Computed values

We ran r2SCAN on stannite InZn2CuS4 in I-42m and found that its density is 4.46 g/cm³, its energy above competing phases is 5 meV/atom and its cohesive energy is 3.44 eV/atom. When cubic Laves phase YCo2 in Fd-3m is calculated with r2SCAN, the magnetic moment is 0.67 μB/atom. In the lab, YCo2 (amorphous) shows a saturation moment per atom of 1.07 μB (per Co atom, extrapolated to 0 K). We ran r2SCAN on Fe5Al6 in I4/mmm and found that its density is 5.40 g/cm³, its energy above competing phases is 53 meV/atom, its cohesive energy is 4.28 eV/atom and its states at Fermi level is 0.36 per eV per atom. When Na2H2P2O7·6H2O in C2/c is calculated with HSE06+D3, the volume is 9.1 Å³/atom. We ran HSE06 on Sr2ZnP2 in I4/mmm and found that its calculated least direct gap is 1.62 eV. When Pt2Ni5 in P4/mmm (double counting: fixed, bands: r2scan, kelvin: 600) is calculated with r2SCAN+DMFT at 600 K with a fixed double counting, paramagnetic, the paramagnet's gap by DMFT is 0.0 eV, the paramagnet's largest lasting local moment along one axis by DMFT is 0.28 μB and the largest instantaneous local moment along one axis by DMFT is 1.03 μB. When Ag4HfTe4 in Pbam is calculated with r2SCAN, the shear modulus is 16.2 GPa and the Young's modulus is 44 GPa. When GeMoO2 in P2/c is calculated with r2SCAN+U, the magnetic moment is 0.00 μB/atom.